At the DFT-r2SCAN level, TiN(001)/m-HfO2(010)/TiN(001) stack with 7.5 excess O nm⁻² and an interstitial F (electrode side of interface 1, 2.4 Å from the interface, 9.4×10¹³ /cm²) (remark: one site in one model; the defect moves or rebonds away from this site; includes a wider rearrangement of the stack; not checked against measurements) shows an E_f at the electrode's EF (F2 molecule reference) of -1.20 eV.